Calculated properties

- tin sulfide SnS2 [#122]: DFT (LDA) (remark: doubtful: it includes the strain energy of another functional's geometry) ΔE (vs. Fd-3m phase) 132.5 meV/atom